DFT results

Na2TlHgCl6 (space group R3) by r2SCAN+rVV10 => DOS at E_F with SOC 0.31 per eV per atom
Au3Ba2GaZn4 (space group P-4m2, tetragonal) by r2SCAN meta-GGA => DOS at E_F with SOC 0.45 per eV per atom
Al2Au4Y3 (space group Amm2, orthorhombic) by r2SCAN meta-GGA => R at λ = 450 nm 53 %, R at λ = 550 nm 53 %, R at λ = 633 nm 55 %, R at λ = 650 nm 55 %
Ge (space group P42/mnm) by HSE06 hybrid DFT => calculated smallest direct gap 1.56 eV, calculated energy gap including spin-orbit interaction 1.55 eV
PtSb2Ti6 (space group P-62m, hexagonal) by r2SCAN meta-GGA => R at λ = 450 nm 49 %, R at λ = 550 nm 51 %, R at λ = 633 nm 57 %, R at λ = 650 nm 58 %
F7LaZr (space group P2_1, monoclinic) by r2SCAN meta-GGA => average electron effective mass 6.10 m_e
AgSeTeY (space group Cmm2, orthorhombic) by r2SCAN+rVV10 => c-axis electron effective mass 0.25 m_e, effective mass of electrons along the crystallographic b axis 0.55 m_e, a-axis electron effective mass 2.6 m_e
N3Sc2Zr2 (space group C2/m, monoclinic) by r2SCAN meta-GGA => bulk modulus K 179 GPa
Cl8Mg3Sn (space group R-3m, rhombohedral) by r2SCAN+rVV10 => average electron effective mass 0.85 m_e
BiS6Sc3 (space group P2_1/m, monoclinic) by r2SCAN meta-GGA => single-crystal elastic constant C44 48.6 GPa, single-crystal elastic constant C55 40.0 GPa, single-crystal elastic constant C66 18.7 GPa, single-crystal elastic constant C15 0.4 GPa, single-crystal elastic constant C25 0.3 GPa, single-crystal elastic constant C35 -8.0 GPa
S3VY (space group Pnma, orthorhombic) by r2SCAN meta-GGA => net magnetic moment μ 0.40 μB per atom
Br8Li2NpPb (space group P-1, triclinic) by r2SCAN+rVV10 => average electron effective mass 19.00 m_e
Br4Cl2Cs2Pt (space group I4/mmm, tetragonal) by r2SCAN + SOC => SOC-induced valence-band spin splitting 0.00 meV, linear-in-k valence-band spin-splitting parameter 0.00 eV Å, spin-orbit-induced spin splitting in the conduction band 0.00 meV, k-linear conduction-band spin-splitting coefficient 0.00 eV Å
CoFe4IrSi2 (space group P-4m2, tetragonal) by r2SCAN meta-GGA => modulus of rigidity (G) 94.6 GPa, Young modulus 249 GPa, Poisson's ratio 0.32, density 9.58 g/cm^3, bulk modulus under hydrostatic loading 227 GPa, A^U 1.4
K2Be2Si6O15 (space group Cmc21) by r2SCAN meta-GGA => average electron effective mass 0.55 m_e
LuS3Sm (space group Cmcm, orthorhombic) by r2SCAN meta-GGA => average electron effective mass 0.55 m_e